## clean Ge(100)-p(2×2) with buckled dimers, reacted F2 (split into 2 × F (on Ge)), areal coverage of 0.78 per square nanometer
r²SCAN on r²SCAN+rVV10 geometries results
remark: other products may be lower
E_vac(with adsorbate) − E_vac(without adsorbate): 0.59 eV